Simulation summary

According to DFT (r2SCAN), ZnAl2GeN4 (space group Pm) has an average Ge-site bond length (4 nearest neighbors) of 1.876 angstrom. According to r²SCAN+rVV10, GeC2O4 (space group C2/c) has an average Ge-site bond length (4 nearest neighbors) of 2.115 angstrom. According to DFT-PBEsol, CaPdGe (space group P21/c) has an average Ge-site bond length (4 nearest neighbors) of 2.546 angstrom. At the DFT (r2SCAN) level, Ba2Zn2Ge (space group C2/c) (remark: doubtful: the cells may differ in a second way, such as a distortion that only some of them made, so their differences needn't come from the stated change) shows an average Ge-site bond length (4 nearest neighbors) of 2.642 angstrom. At the r²SCAN+rVV10 level, GeAsS3 (space group C2/m) shows an average Ge-site bond length (4 nearest neighbors) of 2.232 angstrom. At the DFT-PBEsol level, GeGaF5 (space group C2/c) shows an average Ge-site bond length (4 nearest neighbors) of 2.046 angstrom. According to hybrid DFT (HSE06), GeC2N4 (space group Pn-3m) (remark: doubtful: two programs disagree under PBEsol) has an average Ge-site bond length (4 nearest neighbors) of 1.765 angstrom. According to hybrid DFT (HSE06), Ba2GeSe2S2 (space group P21/m) has an average Ge-site bond length (4 nearest neighbors) of 2.277 angstrom.